Simulation summary

Task: estimate the PET-OMAD-S (machine-learned potential) result for SiSn (No. 221).
Answer: relative energy E_rel (reference: P2/c structure) 166.2 meV per atom

Task: estimate the DFT (PBEsol) result for In₂GaP₂As (No. 156).
Answer: volume 24.5 Å³ per atom

Task: estimate the rev-vdW-DF2 result for NbSSe (No. 164).
Answer: volume 20.3 Å³ per atom

Task: estimate the GW (G0W0@PBE) result for HfSiO₄ (No. 65).
Answer: calculated smallest direct gap 3.666 eV